## InGaZnO4 (P2/m), Ir on Ga's site, Ga and Zn ordered in rows, charge +1, spin 1/2, about Cs symmetry, nucleus: O with 1 Ga at 1.89 Å, 1 Ir at 1.94 Å and 1 Zn at 2.06 Å, 1.94 Å from the atom with the most spin, mean of 2 alike
HSE results
spin-up minus spin-down p occupation in the atom's PAW sphere: 0.059 electrons

## prereaction complex for the ligand exchange Al(CH3)3(g) + AlI3(g) → Al(CH3)2I(g) + Al(CH3)I2(g), singlet state
PBE0-D3(BJ)//ωB97X-D3(BJ) results
remark: not checked against measurements
ΔH(298 K) relative to separated reactants: -47.9 kJ/mol

## the reaction C2H5* → C2H4* + H* on Mo(110)
RPBE//rev-vdW-DF2 results
remark: not checked against measurements
Δ_rE for separately adsorbed species: -0.42 eV

## the gas-phase reaction FeCl → Fe + Cl
PBE0-D3(BJ) results
remark: a ground state's spin is unsure
bond-breaking enthalpy at 298 K: 343.6 kJ/mol
ΔrS(298 K, 1 bar): 97 J/(mol K)